Calculated properties

Calculations on (ClF2)(AsF6) (space group C2/c, #15) with r2SCAN + SOC yield a valence spin splitting of 0.00 meV, a valence spin splitting coefficient α of 0.00 eV Å, a conduction spin splitting of 0.00 meV and a conduction spin splitting coefficient α of 0.00 eV Å. With r2SCAN + SOC, we obtain for CaTiO3 (space group R-3, #148) a valence spin splitting of 0.00 meV, a valence spin splitting coefficient α of 0.00 eV Å, a conduction spin splitting of 0.00 meV and a conduction spin splitting coefficient α of 0.00 eV Å. Calculations on BaSbO2F (space group Cmcm, #63) with r2SCAN + SOC yield a valence spin splitting of 0.00 meV, a valence spin splitting coefficient α of 0.00 eV Å, a conduction spin splitting of 0.00 meV and a conduction spin splitting coefficient α of 0.00 eV Å. With r2SCAN + SOC, we obtain for BaSF (space group C2/m, #12) a valence spin splitting of 0.00 meV, a valence spin splitting coefficient α of 0.00 eV Å, a conduction spin splitting of 0.00 meV and a conduction spin splitting coefficient α of 0.00 eV Å. With r2SCAN + SOC, we obtain for (NH4)2SO3·H2O (space group P21/c, #14) a valence spin splitting of 0.00 meV, a valence spin splitting coefficient α of 0.00 eV Å, a conduction spin splitting of 0.00 meV and a conduction spin splitting coefficient α of 0.00 eV Å. With r2SCAN + SOC, we obtain for RbCaBi (space group P4/nmm, #129) a valence spin splitting of 0.00 meV, a valence spin splitting coefficient α of 0.00 eV Å, a conduction spin splitting of 0.00 meV and a conduction spin splitting coefficient α of 0.00 eV Å. Calculations on CsSrH2F (space group P4/mmm, #123) with r2SCAN + SOC yield a valence spin splitting of 0.00 meV, a valence spin splitting coefficient α of 0.00 eV Å, a conduction spin splitting of 0.00 meV and a conduction spin splitting coefficient α of 0.00 eV Å. With r2SCAN + SOC, we obtain for BiCl2F (space group Immm, #71) a valence spin splitting of 0.00 meV, a valence spin splitting coefficient α of 0.00 eV Å, a conduction spin splitting of 0.00 meV and a conduction spin splitting coefficient α of 0.00 eV Å. With r2SCAN + SOC, we obtain for Cs3BaCa2H9 (space group P-3m1) a valence spin splitting of 0.00 meV, a valence spin splitting coefficient α of 0.00 eV Å, a conduction spin splitting of 0.00 meV and a conduction spin splitting coefficient α of 0.00 eV Å. With r2SCAN + SOC, we obtain for C3F4 (space group Pbcn, #60) a valence spin splitting of 0.00 meV, a valence spin splitting coefficient α of 0.00 eV Å, a conduction spin splitting of 0.00 meV and a conduction spin splitting coefficient α of 0.00 eV Å. Calculations on coesite (SiO2) (space group C2/c, #15) with r2SCAN + SOC yield a valence spin splitting of 0.00 meV, a valence spin splitting coefficient α of 0.00 eV Å, a conduction spin splitting of 0.00 meV and a conduction spin splitting coefficient α of 0.00 eV Å. Calculations on Cs5TaS4Br2 (space group Amm2, #38) with r2SCAN + SOC yield a valence spin splitting of 3 meV and a conduction spin splitting of 0.00 meV.